Calculated properties

Within PBEsol, the band of the O-H stretch of hydrogen-bonded OH bonded to Hf and Si (one mode per cell) at the reacting site before the step O-HfBr3* + H2O → O-HfBr2(OH)* + HBr (earlier: HfBr4 binds at O-H and loses Br as HBr) on α-cristobalite SiO₂(101) surface with 4.9 single silanol groups per nm² (lateral cell size 1.6 nm²) is found to have an average interatomic distance in the bonds that stretch of 0.999 Å.
the 4H-SiC(0001̄) surface with every top-layer C capped by one H, after 6.1 H per nm² are exchanged for I (lateral cell area of 0.98 nm²) was studied in HSE06//r2SCAN+rVV10 (remark: on the hexagonally stacked one of this polytype's two terraces; r2SCAN+rVV10 missed its lab check on level shifts), where its change in the vacuum level from the unmodified surface, with potentials aligned deep in the slab equals 1.29 eV.
H₂ on Ru(0001) with 2.9 preadsorbed CH₂CHCH₂ per nm² (simulation cell of 1.02 nm² in the surface plane) was studied in rev-vdW-DF2, where its q_ads (Bader) equals -0.09 e, its adsorption-induced work function change equals -0.07 eV and its highest unscaled harmonic adsorbate frequency ω_max equals 2151 cm⁻¹.
CO decomposition (CO* → C* + O*) on Si-terminated NbSi₂(101̄2) predosed with 13.7 Si per nm² (simulation cell of 1.53 nm² in the surface plane) was studied in rev-vdW-DF2 (remark: not checked against measurements; the surface itself rearranges; the layer has a lower arrangement that the search missed), where its reaction energy for separately adsorbed reactants and products equals -1.27 eV.
Within RPBE on rescaled r2SCAN geometries, the V_N–S complex in tungsten mononitride (space group Pm3̄m, No. 221) (S with 4 W and 8 N neighbors, including N vacancy formation, chemical potentials from gaseous S₂ for S and the pure element for N) (remark: not checked against measurements) is found to have an energy of solution ΔE_sol (ZPE not included) of 1.72 eV and a heat of solution with the ZPE correction calculated in r2SCAN of 1.77 eV.
oxygen adatom on oxygen-precovered molybdenum (321) (13.2 × 10¹⁴ preadsorbed atoms/cm²) (simulation cell of 1.67 nm² in the surface plane) was studied in RPBE//rev-vdW-DF2 (remark: the same calculation in rev-vdW-DF2 missed its lab check on clean surfaces; the layer rearranges into a lower form than its reference; the clean surface's cell may differ in width), where its weakening of adsorption relative to the clean surface (positive if weaker) equals 0.01 eV.
gaseous Ag(CNMe) (name: (methyl isocyanide)silver) was studied in G0W0@ωB97X-D3(BJ)//ωB97X-D3(BJ) (remark: not checked against measurements), where its electron binding energy of occupied level 1, numbered downward from the highest with degenerate levels taken together equals 5.5 eV, its electron binding energy of occupied level 2, numbered downward from the highest with degenerate levels taken together equals 10.1 eV, its electron binding energy of occupied level 3, numbered downward from the highest with degenerate levels taken together equals 10.3 eV, its electron binding energy of occupied level 4, numbered downward from the highest with degenerate levels taken together equals 10.9 eV, its electron binding energy of occupied level 5, numbered downward from the highest with degenerate levels taken together equals 11.1 eV and its electron binding energy of occupied level 6, numbered downward from the highest with degenerate levels taken together equals 13.2 eV.
the aqueous cleavage of the Si-O bond of Si(CH3)2-O in the ring Si(CH3)2O(SiH2O)3 (a cluster model of a low-k organosilicate) by acid hydrolysis with H3O⁺ (3 further explicit waters, etchant at 1 mol/L, associative path) was studied in LC-ωPBE-D3(BJ)/SMD//B3LYP-D4 (remark: this method missed its lab check; probably too high, as the hydronium must stay beside the bond), where its free energy of activation ΔG_act (25 °C, max. rise from reactants or any prior minimum) equals 101.7 kJ/mol and its log10 of the reaction rate per bond in 1/s from the Eyring equation at 25 °C with 1 M etchant equals -5.0.
The reaction Ga* + 3 F* + 2 N2H4(g) → Ga vacancy + GaF3(N2H4)2(g) at a top Ga atom (originally bonded to 5 F) on five-coordinate site of GaF₃(011̄2) (lateral cell area of 2.01 nm²) was studied in rev-vdW-DF2//r2SCAN+rVV10 (remark: not checked against measurements), where its overall energy of reaction per atom etched equals 1.17 eV.
Within r2SCAN with HSE06 band edges, Nb on Al's site in ScAl7N8 (space group Cm) (an ordered alloy, on the 2a site with 4 N neighbours at a mean 1.91 Å, with the pure elements as reservoirs) (remark: not checked against measurements) is found to have a midgap formation energy of 2.38 eV and a stable charge state q at midgap EF of 2 e.
Within HSE06, a nitrogen substitutional on oxygen neighboring a fluorine substitutional on oxygen in alpha-alumina (charge -1, spin 1/2, about C1 symmetry, nucleus: O with 4 Al at 1.82 to 2.01 Å, 3.46 Å from the atom with the most spin) (remark: this charge is never the stable one) is found to have a Np↑ − Np↓ in the atom's PAW sphere of 0.004 electrons.
The etch step (*N)SiF3 + HCl(g) + H2O(g) → *NH + H2O(g) + SiClF3(g) (HCl breaking the last Si-N back bond, with H2O as the proton's relay; once the site has reacted with 2 HF; the site also has a dative bond) on β-Si₃N₄(0001) surface with 6.0 NH₂ and 6.0 NH groups per nm² (lateral cell area of 1.50 nm²) was studied in ωB97M-V//r2SCAN+rVV10 with a CCSD(T) cluster correction (remark: not checked against measurements; other bonds change too; the by-product is still bonded; the reference surface relaxed to a lower form), where its energy of the adsorbed product state with respect to the separated reactants equals -1.20 eV and its co-desorption energy of the two gaseous products equals 1.20 eV.